Calculated properties

[PET-MAD-S 1.6 (machine-learned potential)] Cd3ZnAs4P4 (P1): volume = 23.0 Å³/atom
[r²SCAN] TlPdTiLi (F-43m): volume = 16.2 Å³/atom